Calculated properties

GdLiCl4 (space group I41/a), (112) facet, terminated by half a plane of Cl, with Cl, half a plane of Cl and Cl beneath, from the bulk band edges by r2SCAN => electron affinity 4.90 eV
zinc-blende SiGe (space group F-43m), Sb on Si's site next to Sn on Ge's site, an ordered alloy by HSE06 (remark: shallow levels aren't counted) => most favorable charge state for all E_F from VBM to CBM 1 e
Ga3O7P (space group R3m), O_i defect by r2SCAN with HSE06 band edges => ZPL (h⁺ capture at q = -1) 2.93 eV, reorganization energy for hole capture by the q = -1 defect 2.33 eV
WNi6Ga (space group P4/mmm), (001) surface, ending in 2 Ni over WNi by r2SCAN => vacuum work function 4.78 eV